Computed values

As measured, CdS (F-43m) has a band gap of 2.5 eV (cubic, 298 K). GW (G₀W₀@PBE) gives zinc-blende cadmium sulfide in F-43m a calculated band gap of 1.9 eV.